Computed values

| formula | space group | case | method | remark | substitution energy [eV] |
|---|---|---|---|---|---|
| Pd$_{5}$ZrAs | P4/mmm, tetragonal | Mo substituting for Zr, 1 in 4 | DFT (r2SCAN) | - | 3.62 |
| Ir$_{6}$Sc$_{2}$B | Fm$\bar{3}$m, cubic | Y substituting for Sc, 1 in 8 | DFT-PBEsol | - | 0.59 |
| In$_{2}$ZnSr$_{2}$ | C2/m, monoclinic | Ga substituting for Zn, 1 in 6 | MACE-MPA-0 (machine-learned potential) | - | -0.34 |
| ZnCd$_{4}$STe$_{4}$ | Cm, monoclinic | As substituting for Te (site 2 of 4), 1 in 12 | DFT-PBEsol | - | 1.36 |
| Ni$_{3}$Sc$_{3}$Mg$_{2}$ | P6$_{3}$/mcm, hexagonal | Mn substituting for Ni, 1 in 12 | hybrid DFT (HSE06) | - | 1.48 |
| PtS | P42/m | Cu substituting for Pt (site 2 of 3), 1 in 16 | PET-OMAD-S (machine-learned potential) | - | 0.57 |
| CuRh$_{5}$Ti$_{4}$ | P4/mmm, tetragonal | Au substituting for Cu, 1 in 4 | DFT (r2SCAN) | - | 0.36 |
| Bi$_{4}$SnSc$_{5}$ | I4/m, tetragonal | Pb substituting for Bi, 1 in 12 | DFT (LDA) | doubtful: it includes the strain energy of another functional's geometry | 1.00 |
| Be$_{2}$Ge$_{2}$PAs$_{3}$ | C2, monoclinic | B substituting for Ge, 1 in 8 | r2SCAN+rVV10 | doubtful | 1.00 |
| In$_{3}$AgSb$_{2}$Te$_{2}$ | P$\bar{4}$m2, tetragonal | Hg substituting for In (next to 2 Sb and 2 Te), 1 in 12 | SCAN+rVV10 | doubtful: it includes the strain energy of another functional's geometry | 0.69 |
| CaZnF5 | C2/c | Al substituting for Zn, 1 in 4 | AM05 | doubtful: it includes the strain energy of another functional's geometry | -7.47 |
| Hg$_{4}$Cd$_{2}$MgTe$_{7}$ | P1, triclinic | In substituting for Hg (site 2 of 4), 1 in 8 | rev-vdW-DF2 | doubtful: it includes the strain energy of another functional's geometry | -0.15 |
| AlHf$_{4}$P | P4/mcc, tetragonal | Ti substituting for Hf, 1 in 16 | r2SCAN+rVV10 | doubtful: it includes the strain energy of another functional's geometry | 0.24 |
| GeSi11 | C222 | Bi substituting for Ge, 1 in 4 | PET-MAD-S 1.6 (machine-learned potential) | - | 1.44 |
| AlNiRuNb | I$\bar{4}$m2, tetragonal | Co substituting for Ru, 1 in 8 | PET-OMat-S (machine-learned potential) | - | 0.33 |
| NbTaAsP | P1, triclinic | Mo substituting for Nb (next to 2 As and 4 P), 1 in 12 | DFT (r2SCAN) | doubtful: it includes the strain energy of another functional's geometry | 1.03 |
| Ti$_{2}$CaO$_{4}$ | Cmcm, orthorhombic | Re substituting for Ti, 1 in 12 | hybrid DFT (HSE06) | - | 5.54 |
| Al$_{2}$Ru | I4/mmm, tetragonal | Pb substituting for Ru, 1 in 16 | DFT-PBEsol | - | 5.06 |
| IrV$_{2}$Ti | F$\bar{4}$3m, cubic | Hf substituting for vanadium (next to 4 Ti and 4 V), 1 in 16 | r2SCAN+rVV10 | - | 0.95 |
| IrNb | Pmma, orthorhombic | vanadium substituting for Nb (site 2 of 2), 1 in 12 | OFR2 | doubtful: it includes the strain energy of another functional's geometry | 0.21 |
| Bi$_{2}$CoHf$_{4}$ | C2/c, monoclinic | Ru substituting for Co, 1 in 4 | DFT-PBEsol | - | -0.08 |
| ScZr2Al | P4/mmm | Hf substituting for Zr, 1 in 16 | DFT-PBEsol | - | 0.13 |
| digallium pentatelluride | I4/m, tetragonal | Mg substituting for Te (4-fold site), 1 in 40 | DFT-PBEsol | - | -1.12 |
| Sr2Zn2As3 | C2/m | Cd substituting for Zn (site 1 of 2), 1 in 12 | hybrid DFT (HSE06) | - | 0.21 |